{"compound": "Ge3Si2C3", "space_group": "#42", "method": "MACE-MPA-0 (machine-learned potential)", "lowest zone-centre optic mode frequency (negative when imaginary) [cm^-1]": 154.4}
{"compound": "La4BiAsSb2", "space_group": "#10", "method": "PBEsol", "lowest zone-centre optic mode frequency (negative when imaginary) [cm^-1]": 57.64}
{"compound": "ilmenite-type zinc metasilicate", "system": "-2.25% axial strain in the [1-100] direction", "method": "MACE-MPA-0 (machine-learned potential)", "lowest zone-centre optic mode frequency (negative when imaginary) [cm^-1]": 125.8}
{"compound": "cubic titanium trialuminide", "system": "under +4.5% shear between [110] and [001]", "method": "PET-MAD-S 1.6 (machine-learned potential)", "lowest zone-centre optic mode frequency (negative when imaginary) [cm^-1]": 263.5}